First-principles data

1. amorphous Si3N4 with 4.3 NH2 and 4.3 NH per 100 Å² versus amorphous SiO2 with 4.1 OH per 100 Å², initial uptake of tricarbonyl(trimethylenemethane)ruthenium after the inhibitor butanal (100 Pa; a full layer wherever it stays), precursor at 10 Pa: transition-state theory on r2SCAN+rVV10 (no better than guessing on published processes) (remark: this method missed its lab check on sticking probabilities; first steps on ideal surfaces, not a film's selectivity; one patch of a glass that a learned potential made; the limits are for a further step that takes 1 s or no time; the reference surface relaxed to a lower form; the slab has a lower form; this approach missed its lab check on selectivity) lower-bound estimate of the decadic logarithm of the uptake-rate ratio of Si3N4 to SiO2 at 150 °C -6.2, lower-bound estimate of the decadic logarithm of the uptake-rate ratio of Si3N4 to SiO2 at 250 °C -6.6, lower-bound estimate of the decadic logarithm of the uptake-rate ratio of Si3N4 to SiO2 at 350 °C -5.3, upper limit of log10 of the uptake rate on Si3N4 over that on SiO2 at 150 °C -2.2, upper limit of log10 of the uptake rate on Si3N4 over that on SiO2 at 250 °C 0.0, upper limit of log10 of the uptake rate on Si3N4 over that on SiO2 at 350 °C 2.2